DFT results

adsorbate-free Ge(100) with buckled Ge-Ge dimers in a p(2×2) arrangement, surface Ge atom (bonded to 3 Ge, and to N of the adsorbate; 0.4 Å below the adsorbate-free surface's top heavy atom) beside the adsorbed product of the step SiH(NMe2)3 → SiH(NMe2)2* + NMe2*, coverage = 0.78/nm2 by PBEsol ΔSCF on r²SCAN+rVV10 geometries (remark: its lab check passed, but had no case like this; a 3p hole stands in for the 3d one; the product may have lower forms) => binding energy Eb of the germanium 3d5/2 level with respect to the vacuum level of the surface without adsorbates (calibrated to one measured line) 33.79 eV, XPS chemical shift of Ge 3d5/2 from the substrate component -0.03 eV